Formula & Space group & System & Theory & Remark & Result \\
\hline
Ti3GeO8 & Cm & neutral O vacancy (site 6 of 8), 36-atom cell, from the pure elements & MACE-MPA-0 (machine-learned potential) & - & formation energy 3.92 eV \\
Ni$_5$Pt$_3$GeSi$_7$ & Pm & - & GGA-PBE & - & D(E) averaged from about 0.4 eV below to about 0.4 eV above E$_F$ 0.324 states/eV per atom; formation energy referenced to the Pm phases of Ni$_8$GeSi$_7$ and Pt$_8$GeSi$_7$ 4.952 meV per atom \\
Ni$_3$S$_2$ & R32 & (0001)-oriented surface, d$_{slab}$ = 11.7 Å & GGA-PBEsol & - & work function 5.34 eV \\
PbSn$_4$Se$_5$ & I4/mmm & (100)-oriented surface, d$_{slab}$ = 8.6 Å & r²SCAN & doubtful: it includes the strain energy of another functional's geometry & surface energy σ 0.21 J m⁻² \\
TaMo$_5$ & P4/mmm & - & PW91 & - & D(E) averaged from about 0.4 eV below to about 0.4 eV above E$_F$ 0.577 states/eV per atom \\
Sc$_2$InGaO$_6$ & P$\bar{3}$m1 & (10$\bar{1}$0)-oriented surface, d$_{slab}$ = 8.7 Å & GGA-PBEsol & - & CBM depth below vacuum 3.89 eV \\
Al$_3$N$_2$As & Cm & - & MACE-MPA-0 (machine-learned potential) & - & V/N 13.7 Å3/atom \\
TiO$_2$ & Fd$\bar{3}$m & neutral missing Ti atom, calculated in a cell of 24 atoms & GGA-PBE & - & net spin magnetization integrated over the cell 4.001 μB; highest spin moment of any atom 0.678 μB \\